B4C [Cm], interstitial F (F_i) by HSE06 → shortest F–B bond length, q = +1 1.37 Å, shortest F–B bond length, q = -1 1.38 Å
h-BN [P6_3/mmc], interstitial F (F_i) by HSE06 → shortest F–B bond length, q = 0 1.47 Å, shortest F–B bond length, q = -1 1.44 Å